| Compound | Symmetry | Method | Remark | Result |
|---|---|---|---|---|
| AuBa4PTeS | Pm | r2SCAN | - | CBM effective mass 1.14 m₀ |
| W2S5O | C2/m | revTPSS | doubtful: it includes the strain energy of another functional's geometry | E_mix (ref. WO3 and WS3, both P4/nmm) 18.01 meV atom⁻¹ |